Calculated properties

Ta2Nb7 [C2/m], +1% (100) biaxial strain by PET-MAD-S 1.6 (machine-learned potential) -> volume 18.3 Å³/atom
Bi4Se4I3Br [Cm] by r2SCAN+D3(BJ) -> mean electron effective mass 0.27 m_e
Mg6Ti2NbPb3 [C2/m] by LDA -> volume 19.7 Å³/atom
MnCo2Al4 [R-3m] by MACE-MPA-0 (machine-learned potential) (remark: not the ground state) -> bulk modulus 132 GPa
TaCu [P-6m2], at the lattice parameters of TaAl by PBEsol -> resistivity times mean free path, ρλ (in the basal plane) 11.86 10⁻¹⁶ Ω m², resistivity times mean free path, ρλ (along c) 11.28 10⁻¹⁶ Ω m²
Sn3Ge2SiN8 [R3m] by r²SCAN -> volume 11.2 Å³/atom
In3Sc2Au2Zn [P-4m2] by PBEsol -> lowest optical phonon at the zone centre (negative if imaginary) 52.03 cm⁻¹
2H-gallium(III) arsenide, strained +4.5% in shear between [0001] and [11-20] by HSE06 -> lowest optical phonon at the zone centre (negative if imaginary) 60.96 cm⁻¹
MgCu2GeTe4 [I-42m], +1.5% (001) biaxial strain by PBEsol (remark: without LO-TO splitting) -> highest zone-center phonon frequency 248 cm-1
ZrPd2Ga [Fm-3m] by PET-OMat-S (machine-learned potential) -> volume 16.9 Å³/atom
Co2PtNiSi2 [P-4m2] by r²SCAN -> volume 12.8 Å³/atom
Nb2WSi6 [C222] by PET-MAD-S 1.6 (machine-learned potential) -> bulk modulus 180 GPa